At the r2SCAN meta-GGA level, Co3Ni8 (C2/m) shows a shear modulus of 102 GPa and a Young's modulus of 265 GPa. At the r2SCAN+rVV10, from the optical spectrum level, tetragonal HgSn2Bi2 (I4/mmm) shows a plasma energy of the free electrons of 4.13 eV. According to r2SCAN, from the Fermi surface, rhombohedral Ti2PTe2 (R-3m) has a mean plasma frequency of 3.32 eV. At the r2SCAN meta-GGA level, orthorhombic CdZnSeS (I212121) shows a net moment of 0.00 μB/atom. At the r2SCANh, of the electrons alone, at long wavelengths level, monoclinic BaZr5O11 (P21/c) shows a birefringence of 0.045 and a refractive index of 1.971. At the r2SCAN meta-GGA level, cubic YB6 (Pm-3m) shows an energy of formation of -0.46 eV/atom. According to isotropic Eliashberg theory in PBEsol, 1T-ZrTe2 (P-3m1) has a superconducting temperature by isotropic Eliashberg theory of 0.2 K. According to r2SCAN meta-GGA, Ce2O2(CN2) (P-3m1) has a volume of 16.0 Å³/atom.